First-principles data

When the band of the bend of SiH bonded to three Si (2 modes per cell) at the reacting site after the step N-H* + SiMe3(NMe2) → N-SiMe3* + HNMe2 on 2×1-reconstructed (100) face of silicon with each row consisting of identically oriented NH2–Si–Si–H dimers (simulation cell of 1.2 nm²) is calculated with r²SCAN+rVV10 (remark: not checked against measurements; this method's intensities are noisy on Si and Ge, and weak ones by twofold or more; the product may have lower forms), the absolute IR intensity A per cell (E-field perpendicular to the surface) is 0.8 km/mol.
When the reaction Hf(NEtMe)4 → Hf(NEtMe)3* + NEtMe* (Hf(NEtMe)4 = tetrakis(ethylmethylamido)hafnium) on TiN(100) (clean surface) (supercell area of 1.16 nm²) is calculated with r²SCAN+rVV10 (remark: this method missed its lab check on barriers; crowded by its periodic images), the activation energy E_a referenced to the adsorbed state is 1.49 eV and the ΔE‡ relative to the separated reactants is -1.39 eV.
When the initial uptake of dichlorobis(cyclopentadienyl)hafnium after the inhibitor acetylacetone (enol) (100 Pa; a full layer wherever it stays) on bare W(110) surface relative to amorphous SiO2 with 4.1 OH nm⁻² (gas-phase precursor at a pressure of 10 Pa) is calculated with transition-state theory on r²SCAN+rVV10 (no better than guessing on published processes) (remark: this method missed its lab check on sticking probabilities; first steps on ideal surfaces, not a film's selectivity; one patch of a glass that a learned potential made; the limits are for a further step that takes 1 s or no time; the reference surface relaxed to a lower form; the slab has a lower form; this approach missed its lab check on selectivity; uptake on SiO2 may be too low; uptake on W(110) may be too high), the lower limit of log10 of the uptake-rate ratio W(110)/SiO2 at 150 °C is -16.6, the lower limit of log10 of the uptake-rate ratio W(110)/SiO2 at 250 °C is -14.0, the lower limit of log10 of the uptake-rate ratio W(110)/SiO2 at 350 °C is -13.7, the maximum log10 ratio of uptake rates, W(110) over SiO2, at 150 °C (upper bound) is -3.4, the maximum log10 ratio of uptake rates, W(110) over SiO2, at 250 °C (upper bound) is -2.5 and the maximum log10 ratio of uptake rates, W(110) over SiO2, at 350 °C (upper bound) is -1.9.
When an O atom (bonded to 2 In, 1 Ga and 1 Zn; to 2 In and 1 Ga without the defect; 3.46 Å from the defect) at an O vacancy (charge 0; the missing O was bonded to 1 In, 2 Ga and 1 Zn; nearest metals In at 1.7 Å, Ga at 2.0 Å, Zn at 2.1 Å, Ga at 2.2 Å and In at 3.7 Å) in amorphous In-Ga-Zn-O (In:Ga:Zn = 3:1:2) is calculated with r²SCAN (remark: not checked against measurements; a learned potential made the glass; it may ionize in a larger cell; with the core hole its sign may differ), the O 1s XPS binding energy shift (initial-state approximation) referenced to the mean of all O sites in the defect-free film is -0.11 eV and the initial-state O 1s core-level binding energy shift relative to the same atom in the defect-free structure is 0.30 eV.
We ran PBEsol ΔSCF on r²SCAN+rVV10 geometries on a surface Si atom (bonded to 3 O, and to F of the adsorbate; 1.2 Å below the adsorbate-free surface's top heavy atom; one of 2 alike) beside reacted NF3 (split into FNO (with O from the slab, with no bond to the surface) and 2 × F (on Si)) on amorphous SiO2 bearing 4.1 OH groups per square nanometer (surface coverage 0.69 nm⁻²) (remark: its lab check passed, but had no case like this; one small patch, and a learned potential made the glass; the surface is metastable, as it has a lower form; other products may be lower) and found that its Si 2p3/2 core-electron binding energy (CEBE) from the adsorbate-free substrate's vacuum level on a scale anchored to one measured line is 108.92 eV and its silicon 2p3/2 core-electron binding energy shift (ΔCEBE) from the same level in the substrate is 0.33 eV.
When C on Si's site next to a vacancy of Si in zinc-blende SiGe [F-43m] (an ordered alloy, net spin 1 μB at charge -1 and 0 μB at charge -2) is calculated with r²SCAN (remark: the spin is unsure; the same atoms are lower as another defect; such values missed their lab check), the free-to-bound emission linewidth at 0 K (electron capture in charge state -1) is 0.09 eV and the luminescence band width at 0 K for capture of a hole by the defect with charge -2 is 0.08 eV.
When a free-standing (001) slab of polar orthorhombic (Pca21) ZrO2 with 2 cation layers (polar axis along c, 2 × (O → 2 F) per face per 27 Å² cell, face polarity as cut) is calculated with PBEsol on r²SCAN+rVV10 geometries (remark: not checked against measurements; the film left that phase as it relaxed, and what it became depends on the search), the slab excess energy over the bulk crystal and isolated HF and H2O at 0 K, divided by the combined area of both faces is -1.336 J/m2, the total energy referenced to the monoclinic (P21/c) bulk crystal and isolated HF and H2O at T = 0 K is -1060.9 meV per cation and the vacuum level difference between the polar faces (positive minus negative) is 0.00 eV.
We ran r²SCAN+rVV10//rev-vdW-DF2 on the reaction SiFI3* → SiI3* + F* on Si-terminated NiSi2(111) (remark: the same calculation in rev-vdW-DF2 missed its lab check; the path may rise further; only an estimate, as no saddle converged) and found that its activation energy (E_a) relative to the adsorbed reactant state is 0.46 eV and its E_TS relative to the gas-phase reactant is -0.21 eV.
When an O atom (bonded to 2 In, 1 Ga and 1 Zn; to 2 In and 1 Ga without the defect; 2.76 Å from the defect) at an O vacancy holding one H (charge +1; as H on metal; the missing O was bonded to 1 In, 1 Ga and 2 Zn; nearest metals Zn at 1.8 Å, Zn at 2.1 Å, In at 2.5 Å, Ga at 2.9 Å and Zn at 3.4 Å) in amorphous In-Ga-Zn-O (In:Ga:Zn = 4:2:3) is calculated with r²SCAN (remark: not checked against measurements; a learned potential made the glass; without the cell's charged background, about 0.2 eV higher per unit of positive charge; with the core hole its sign may differ), the O 1s XPS binding energy shift (initial-state approximation) referenced to the mean of all O sites in the defect-free film is 0.32 eV and the initial-state O 1s core-level binding energy shift relative to the same atom in the defect-free structure is 0.34 eV.
When a copper atom occupying a scandium lattice site in L12 scandium trialuminide [Pm-3m] is calculated with RPBE (remark: not checked against measurements), the relaxation volume ΔV_rel is -3.3 Å3, the minimum dE_f/dε over defect orientations for biaxial tensile strain in the (001) plane is 22 meV/%, the maximum dE_f/dε over defect orientations for biaxial tensile strain in the (001) plane is 37 meV/%, the dE_f/dε for uniaxial stress ∥ [100] (ε > 0 in tension, min. over orientations) is 3 meV/% and the maximum ∂E_form/∂ε over orientations, uniaxial tension along [100] with lateral relaxation is 15 meV/%.
We ran ωB97X-D3(BJ) on gaseous B(OH)⁺ (doublet, cation of: hydroxoboron) and found that its Hirshfeld charge q(B) is 0.75 e, its q_Hirshfeld(OH) is 0.25 e, its B Hirshfeld spin population is 0.98 and its unpaired spin population on the hydroxyl ligand from Hirshfeld analysis is 0.01.
When Ni(111) with adsorbed CH3CH2CH2CH3 is calculated with detailed balance with unit sticking on rev-vdW-DF2 (remark: this method missed its lab check on binding energies), the base-10 logarithm of the desorption rate constant in s⁻¹ at 200 °C is 10.9, the base-10 logarithm of the desorption rate constant in s⁻¹ at 300 °C is 11.7 and the base-10 logarithm of the desorption rate constant in s⁻¹ at 400 °C is 12.2.